Simulation summary

At the r2SCAN level, the (105) surface of Li6Ag3Sn [P4/mmm] shows a work function φ of 3.3 eV.
At the r2SCAN level, a (110) slab of orthorhombic Cd3Au2 [Cmcm] shows a work function φ of 4.3 eV.